| Formula | Space group | Case | experimental value | Method | Remark | Result |
|---|---|---|---|---|---|---|
| Ga1 N5 Sc2 Y2 | No. 160 | - | - | PW91 | - | theoretical minimum direct energy gap 1.214 eV |
| PbSb2O6 | R-3m | - | - | MACE-MPA-0 (machine-learned potential) | - | B0 102 GPa |
| skutterudite-type NiSb3 | - | - | - | DFT (r2SCAN) | without LO-TO splitting | maximum zone-center phonon frequency (no LO-TO splitting) 219 cm-1 |
| As1 Cu1 Si1 Zr1 | No. 129 | +2% biaxial strain parallel to (001), zero out-of-plane strain | - | DFT-PBEsol | - | DOS within ~0.2 eV of EF 0.176 states/eV per atom; strain-induced change in total energy 12.62 meV per atom; mean biaxial stress (tension positive) 6.252 GPa |
| WNb3S7Se | P3m1 | at 1.5 GPa | - | rev-vdW-DF2 | doubtful | DOS within ~0.4 eV of EF 0.532 states/eV per atom |
| Ga1 Ge1 Sb3 Se8 Sn1 | No. 6 | - | - | DFT (LDA) | - | DOS within ~0.4 eV of EF 0.281 states/eV per atom |
| ZnO (zinc oxide) | - | 2D sheet, isotropic in-plane strain of +0.75% | - | DFT-PBEsol | - | ionisation energy 4.32 eV |
| C1 O6 Si2 | No. 5 | - | - | SevenNet-l3i5 (machine-learned potential) | - | ΔEf -2.12 eV per atom |
| Hf1 Pt1 S2 Te2 | No. 6 | (001) biaxial strain, ε = +2% | - | rev-vdW-DF2 | - | unit-cell parameter a 6.313 Å; b 3.836 Å; c 6.064 Å; volumetric mass density 7.837 g cm⁻³; average nearest-neighbour interatomic distance 2.560 Å; shortest center-to-vertex distance in the S coordination polyhedron 2.493 Å |
| wurtzite AgBr | P63mc | - | AgBr (bromargyrite, Fm-3m): density 6.3 g/cm³ | DFT-PBEsol | - | volumetric mass density 5.394 g cm⁻³; average nearest-neighbour interatomic distance 2.655 Å; unit-cell parameter a 4.357 Å; c 7.031 Å; mean bond length between the Br site and its 4 nearest neighbours 2.658 Å |
| In4Ga4SSe7 | Pm | - | - | DFT (LDA) | doubtful: it includes the strain energy of another functional's geometry | ΔEf -0.51 eV per atom |
| HfWN2 | P-6 | - | - | DFT-PBEsol | - | ΔEf -1.21 eV per atom |
| Cl6 Cr1 Mn1 Tl2 | No. 123 | uniaxially strained by -1% along [100] | - | DFT-PBE | - | net spin moment 0.90 μB per atom |
| C2 Mo1 Ta1 | No. 123 | - | - | DFT-PBE | - | B0 327 GPa |
| Ba2 Li1 Na1 Sb2 | No. 189 | keeping the NaLiBa2Bi2 lattice | - | HSE06@PBE | - | theoretical E_gap 1.45 eV |
| δ-CsPbI3 | Pnma | - | - | r²SCAN+D3(BJ) | - | theoretical E_gap 2.83 eV |